{"formula": "Al0.3Si0.3Mg0.26P0.14Ox glass", "xc": "r²SCAN+rVV10", "remark": "a learned potential made the glass", "optical relative permittivity ε_opt": 2.51, "static dielectric constant": 6.49}